Simulation summary

Q: What does PBE0-D3(BJ)//ωB97X-D3(BJ) give for the gas-phase dissociative ionization e⁻ + BH2I → BHI⁺ + H + 2 e⁻ (remark: not checked against measurements)?
A: The 0 K thermochemical limit for the reaction is 11.66 eV.

Q: What does r2SCAN+rVV10 with PBEsol's Born charges and ε∞ give for rutile-structured TiO2 with 2 aluminum substituted for titanium and 1 missing oxygen atom per 16 formula units (lowest arrangement found, (110) film strained 50% of the way to the lattice of RuO2, space group Cm, the ideal rutile cell's axes a ≤ b, single domain at 0 K and fixed strain) (remark: this method missed its lab check; the rutile cell can't hold a distortion that may lower it; for one orientation of the dopants; the cell is polar, so this may be a frozen ferroelectric's response; undoped rutile TiO2 comes out much too soft)?
A: The minimum eigenvalue of the total (electronic + ionic) dielectric tensor is 64.9, the second-largest eigenvalue of the total (electronic + ionic) dielectric tensor is 88.4 and the static dielectric constant εs (largest principal component) is 128.

Q: What does harmonic transition-state theory on RPBE//rev-vdW-DF2 give for the reaction dmap* + N2H4* → Hdmap* + NH2NH* on Cu(111) (Hdmap: 1-dimethylamino-2-propanol, dmap: 1-dimethylamino-2-propoxide)?
A: The common logarithm of the rate constant of the forward reaction in s⁻¹ per site, at 200 °C and unit coverages is 7.1, the common logarithm of the rate constant of the forward reaction in s⁻¹ per site, at 300 °C and unit coverages is 8.0, the common logarithm of the rate constant of the forward reaction in s⁻¹ per site, at 400 °C and unit coverages is 8.6 and the 300 °C reverse rate constant per site at unit coverages, log10(k/s⁻¹) is 10.7.

Q: What does PBE0-D3(BJ)//ωB97X-D3(BJ) give for gaseous In(OEt) (name: ethoxoindium) (remark: not checked against measurements)?
A: The vertical ionization potential is 8.41 eV, the adiabatic ionization energy (AIE) is 8.06 eV, the EA_ad is 0.25 eV and the anion vertical detachment energy is 0.31 eV.

Q: What does r2SCAN+rVV10 give for a surface Hf atom (bonded to 7 O, and to O of the adsorbate; 1.5 Å below the adsorbate-free surface's top heavy atom) beside reacted H2O2 (split into HO2 (on Hf) and H (on O)) on HfO2(-111) (monoclinic, clean surface) (0.76 nm⁻² coverage) (remark: other products may be lower)?
A: The length of the shortest hafnium–oxygen bond is 2.05 Å, the longest Hf-O bond distance is 2.26 Å and the Hf(surface)-O(adsorbate) bond distance is 2.65 Å.

Q: What does DD-PBE0 on r2SCAN geometries give for an additional potassium atom in the amorphous MgSiO3 matrix (charge state +1, averaged over cells) (remark: not checked against measurements; a learned potential made the glass; a lower path may be missing)?
A: The Em for migration 10 Å away from the lowest-energy site is 2.76 eV.

Q: What does detailed balance with unit sticking on rev-vdW-DF2 give for Ru(CH2CHCHCH2)(PhEt) adsorbed on Ru(10-11) (PhEt: ethylbenzene) (remark: this method missed its lab check on binding energies)?
A: The log10 of the desorption rate constant in s⁻¹ at 200 °C is -36.2, the log10 of the desorption rate constant in s⁻¹ at 300 °C is -26.6 and the log10 of the desorption rate constant in s⁻¹ at 400 °C is -19.9.

Q: What does rev-vdW-DF2 give for RhCl(PF3)2 adsorbed on Si-terminated MnP-type RhSi(011) (axes b < a < c) (remark: this method missed its lab check)?
A: The E_ads (negative if bound) is -3.82 eV and the reaction energy of formation from solid rhodium and the gases HCl, HF, PH3 and H2 is -6.50 eV.

Q: What does RPBE on PBEsol geometries give for Ag_Rh at the 1/2⟨110⟩ edge dislocation in Rh (Fm-3m) (b = 1/2⟨110⟩, line direction ⟨112⟩, slip plane (111), defect spacing of 9.3 Å along the line) (remark: the same calculation in r2SCAN missed its lab check in other metals)?
A: The segregation energy to the dislocation, sign chosen so that positive means attraction is 0.52 eV.

Task: estimate the r2SCAN+rVV10 result for ZnEt2 adsorbed on θ-TaN(0001), with a full layer of NH in the places of the next N (adsorbed without dissociation, 1.12/nm²) (remark: an idealized termination).
Answer: shortest non-bonded adsorbate Zn to surface H distance 2.65 Å

Q: What does RPBE//PBE0-D3(BJ) give for the gas-phase reaction Al(CH3CH(CH2)CH3)2(CH3) → Al(CH3CH(CH2)CH3)(CH3CHCH2)(CH3) + CH3 (remark: not checked against measurements)?
A: The reaction enthalpy ΔrH at T = 298 K is 265.5 kJ mol⁻¹.

Task: estimate the HSE06 hybrid DFT result for N on Al's site in wurtzite AlN (P63mc) (charge +1, spin 1/2, about Cs symmetry, nucleus: Al with 4 N at 1.86 to 2.09 Å, 3.09 Å from the atom with the most spin, mean of 2 alike) (remark: the isotropic part lacks core polarization).
Answer: aluminum-27 A-tensor principal value closest to zero 2.06 MHz, ²⁷Al principal hyperfine constant Aii (middle in magnitude) 2.28 MHz and largest-magnitude principal component of A(²⁷Al) 5.12 MHz

Q: What does r2SCAN+rVV10//rev-vdW-DF2 give for OH adlayer on the Si-terminated TaSi2 (10-12) facet (cell cross-section 1.53 nm^2) (remark: not checked against measurements)?
A: The mean formation energy per adsorbate at 0.7 per nm², against H2O(g) and H2(g) is -1.31 eV and the mean formation energy per adsorbate at 2.0 per nm², against H2O(g) and H2(g) is -1.31 eV.

Task: estimate the transition-state theory on r2SCAN-D4//PBE0-D3(BJ) result for the gas-phase reaction GeCl3(OiPr) → GeHCl3 + Me2CO (remark: not checked against measurements).
Answer: log10 of the high-pressure-limit rate constant in s⁻¹ at 200 °C -12.8, log10 of the high-pressure-limit rate constant in s⁻¹ at 300 °C -8.3 and log10 of the high-pressure-limit rate constant in s⁻¹ at 400 °C -5.1

Task: estimate the ωB97M-V/C-PCM//B3LYP-D4 result for the aqueous cleavage of the Si-Si bond of SiH(OH)-SiH2 in the ring SiH(OH)(SiH2)3 (a cluster model of amorphous silicon) by OH⁻ (3 further explicit waters, etchant at 1 mol/L, associative path) (remark: this method missed its lab check).
Answer: ΔG of the product complex vs. separated reactants (25 °C) -151.6 kJ mol⁻¹

Task: estimate the ωB97X-D3(BJ) result for the gas-phase protolysis Rh(acac)3 + CH3OH → Rh(CH3O)(acac)2 + Hacac (Hacac: acetylacetone (enol), acac: acetylacetonate).
Answer: entropy of reaction at 298 K and 1 bar 45.2 J/(mol K) and ZPE contribution to the enthalpy of reaction -1.3 kJ mol⁻¹

Task: estimate the ωB97M-V/SMD//B3LYP-D4 result for the intermediate in the aqueous cleavage of the Si-Si bond of Si(OH)3-SiH3 (a cluster model of silicon) by F⁻ (1 further explicit water, etchant at 1 mol/L, associative path; at this point: adduct).
Answer: bond order (Wiberg) of the Si–Si linkage to the departing fragment 0.85, partial charge on the central Si from IAO population analysis 1.57 e, partial charge on the leaving silicon from intrinsic atomic orbital analysis 0.24 e and Si-F WBO (newly formed bond) 0.42

Task: estimate the r2SCAN+rVV10 result for Hf0.5Zr0.5O2 (polar orthorhombic Pca2₁) doped with Lu on 18.8% of the cation sublattice and charge-balanced by vacancies on 4.69% of O sites (σ = 0, single SQS configuration, Hf13Zr13Lu6O61) (remark: not checked against measurements; the polar phase is strongly distorted).
Answer: unit-cell parameter a 5.236 Å, b lattice parameter 5.079 Å and lattice parameter c 5.119 Å

Task: estimate the ωB97X-D3(BJ) result for gaseous ZrMe2⁻ (doublet, anion of: dimethylzirconium).
Answer: zero-point energy correction 1.767 eV

Q: What does ωB97M-V//ωB97X-D3(BJ) give for the reactant complex of the gas-phase addition Ta((CH3)3CN)(N(CH3)2)3 + NH3 → Ta((CH3)3CNH)(N(CH3)2)3(NH2) (singlet state) (remark: not checked against measurements)?
A: The enthalpy change from the free reactants at 298 K is -28.1 kJ mol⁻¹.

Task: estimate the r2SCAN+rVV10 result for the reaction Si-O + H2 → Si-H + H-O of one molecule with one Si-O bond in OSG network (SiCOH) of composition Si30C10O55H30 with a third as many CH3 groups as silicon atoms (molecule alongside, prior to cleavage of one 1.63 Å bond chosen for its low-lying saddle point, between the attacked Si (bonded to 4 O) and the leaving O (bonded to 2 Si, angle at O 126°)) (remark: the glass is a bond-switching model).
Answer: Bader charge on Si at the site of attack 3.26 e, Bader charge on the leaving O atom -1.63 e, QTAIM charge of the molecule's attacking H atom 0.00 e and atoms-in-molecules (AIM) net charge of the transferred hydrogen 0.00 e

Q: What does CCSD(T)//ωB97X-D3(BJ) give for the gas-phase dissociative electron attachment e⁻ + SiHFBr → SiHF⁻ + Br (remark: not checked against measurements)?
A: The 0 K thermochemical limit for the reaction is 1.91 eV.

Task: estimate the ωB97M-V//ωB97X-D3(BJ) result for dissociative electron capture by gaseous P(OH)2 to form the P(OH)⁻ anion and neutral OH (remark: not checked against measurements).
Answer: 0 K thermochemical limit for the reaction 3.52 eV

Q: What does HSE06 hybrid DFT give for In2Ca4N (I41/amd) (geometry optimized at the r²SCAN level)?
A: The ballistic conductance per unit area across the (001) plane is 0.0449 ×10¹⁵ S/m², the ballistic conductance per unit area across the (100) plane is 0.220 ×10¹⁵ S/m², the ballistic conductance per unit area across the (110) plane is 0.232 ×10¹⁵ S/m², the ballistic conductance per unit area across the (101) plane is 0.219 ×10¹⁵ S/m² and the ballistic conductance per unit area across the (111) plane is 0.231 ×10¹⁵ S/m².

Q: What does ωB97M-V/SMD//B3LYP-D4 with no outer waters give for the aqueous conversion of [Co(C3H4N2)(OH)(H2O)4]⁺ (octahedral, quartet, ligand bound by 1 ring N, protonated at ring N) to [Co(C3H4N2)(OH)(H2O)3]⁺ (trigonal bipyramidal, quartet, ligand bound by 1 ring N, protonated at ring N) (balanced by liquid water; ligand, in any protonation state: pyrazole) (remark: not checked against measurements)?
A: The standard Gibbs energy change (ΔG°, 25 °C) is 5.2 kJ mol⁻¹.

Task: estimate the HSE06 (relaxed in HSE06) result for (O2)_i in low-density a-InGaZnO4 (ρ = 4.75 g cm⁻³) (void-adjacent site where it sits as triplet O2 in charge state 0, neither O bonded to a metal) (remark: a learned potential made the glass; not checked against measurements, and a related check on crystals missed; one site in one model).
Answer: charge-state transition level (2-/0) under the CBM 0.55 eV, charge-state transition level (-/0) under the CBM 0.92 eV and charge-state transition level (2-/-) under the CBM 0.19 eV

Q: What does optB88-vdW//r2SCAN+rVV10 give for the reaction O-H* + HfCp(OMe)3 → O-Hf(C5H5)(OMe)2* + MeOH (HfCp(OMe)3 = (cyclopentadienyl)trimethoxohafnium) on amorphous Ta2O5 with 4.7 OH per 100 Å² of surface (simulation cell cross-section 1.27 nm²) (remark: not checked against measurements; one patch of a glass that a learned potential made; the slab has a lower form)?
A: The reaction energy from the separated reactants to the adsorbed products is -2.12 eV, the energy of the separated products relative to the separated reactants is -1.04 eV and the ΔE_des (gaseous product) is 1.07 eV.

Q: What does r2SCAN+rVV10//rev-vdW-DF2 give for tetragonal MoSi2(112) slab with Si termination and a CH3O adsorbate layer (cell cross-section 1.24 nm^2) (remark: not checked against measurements; the surface itself rearranges; at best metastable in rev-vdW-DF2; may be far too high, as forms that rebuild the surface were set aside)?
A: The mean formation energy per adsorbate at 12.1 per nm², referenced to CH4(g), H2O(g) and H2(g) is 0.70 eV.

Q: What does RPBE//rev-vdW-DF2 give for the (111) surface of Ni2Si (Pnma) (outer planes as cut: Si/Ni2/Si/Si at depths of 0.0/0.2/0.4/0.6 Å, axes: 5.0 × 3.7 × 7.0 Å) (remark: not checked against measurements)?
A: The specific surface energy (at mid-range chemical potentials) is 1.83 J m⁻².

Q: What does a collision-limit estimate on CCSD(T)//PBE0-D3(BJ) give for the gas-phase reaction TeClBr → TeCl + Br (remark: not checked against measurements; spin-orbit coupling is treated only roughly)?
A: The upper limit of log10 k∞ (k∞ in s⁻¹) at 200 °C is -6.5, the upper limit of log10 k∞ (k∞ in s⁻¹) at 300 °C is -2.7 and the upper limit of log10 k∞ (k∞ in s⁻¹) at 400 °C is -0.1.

Task: estimate the DFT-LDA result for wurtzite GaN doped with 4.17% La on the cation sites (fully relaxed, one Ga46La2N48 SQS, lowest unconstrained polarization switching pathway found for 48 f.u.) (remark: not checked against measurements).
Answer: switching barrier Eb 107.5 meV per formula unit

Task: estimate the PBE0-D3(BJ)//ωB97X-D3(BJ) result for the gas-phase ion-pair formation e⁻ + Bi(NMe2)2 → Bi(NMe2)⁺ + NMe2⁻ + e⁻ (remark: not checked against measurements).
Answer: 0 K thermochemical limit for the reaction 7.82 eV